Computed values

Q: What does r2SCAN+U give for the (010) surface of Ca2NiWO6 (space group P21/c)?
A: The E_ads(CO) on a metal or metalloid ion is -0.45 eV.